Computed values

- wolframite WNiO<sub>4</sub>, (110) surface, 7.1 Å film: GGA-PBEsol (remark: not the ground state) magnetic moment per atom 0.33 Bohr magnetons per atom
- ZnAgCr<sub>4</sub>Se<sub>8</sub> (F-43m): GGA-PBEsol magnetic moment per atom 0.79 Bohr magnetons per atom